DFT-LDA gives wurtzite ZnO with Cd on 4.17% of the cation sites (stress-free, one quasi-random Zn46Cd2O48 cell, single domain) (remark: the same calculation in r2SCAN+rVV10 missed its lab check) a piezoelectric coefficient d33 of 12.4 pm/V, a piezoelectric coefficient d31 of -6.3 pm/V, a piezoelectric coefficient d15 of -14.8 pm/V and a piezoelectric strain coefficient d33,f of a laterally clamped film, along c of 5.74 pm/V.